First-principles data

ωB97X-D3(BJ) run on Zn(CH2)(CH3) + HCl abstraction channel of the gas-phase Cl + Zn(CH3)2 reaction finished: Hirshfeld charge on the Zn in the first product = 0.46 e, Cl-H distance (new bond in the second product) = 1.28 Å, Cl-H Mayer bond order (new bond in the second product) = 0.99, Hirshfeld charge on the Cl in the second product = -0.13 e